First-principles data

Calculations on a Ga atom (bonded to 4 O; 3.65 Å from the defect) at an O vacancy (charge 0; the missing O was bonded to 2 In, 1 Ga and 1 Zn; nearest metals Ga at 2.0 Å, Zn at 2.5 Å, In at 2.6 Å, In at 2.9 Å and Zn at 3.3 Å) in low-density amorphous InGaZnO4 (4.75 g/cm³) with LAK on r²SCAN geometries (remark: such values missed their lab check; a learned potential made the glass; the sign means little, as η is near 1) yield a ⁷¹Ga quadrupolar coupling constant C_Q of 19.7 MHz.